First-principles data

| Crystal | Symmetry | Method | Calculated band gap by G0W0, before the exciton [eV] |
|---|---|---|---|
| Y$_{3}$IrO$_{6}$ | R$\bar{3}$ | G₀W₀@r2SCAN, before the exciton | 4.05 |
| Li6Zr2O7 | C2/c | G₀W₀@r2SCAN, before the exciton | 6.58 |